- α-cristobalite SiO2(101) with 4.9 single silanols per nm², band of the O-H stretch of OH bonded to Hf (the highest in wavenumber of 3 such; one mode per cell) at the reacting site after the step O-Hf(NEtMe)(OH)2* + H2O → O-Hf(OH)3* + HNEtMe (earlier: Hf(NEtMe)4 binds at O-H and loses NEtMe as HNEtMe, then H2O replaces the grafted group's NEtMe with OH, releasing HNEtMe (twice)), 1.6 nm² cell: rev-vdW-DF2 (remark: the product may have lower forms) mean internuclear distance r of the bonds taking part in the stretch 0.964 Å